First-principles data

Within r2SCAN+rVV10, Ni3O8Pt (space group P-3m1) (remark: doubtful: it includes the strain energy of another functional's geometry) is found to have an E_mix (ref. NiO2 and PtO2, both P-3m1) of 23.74 meV atom⁻¹.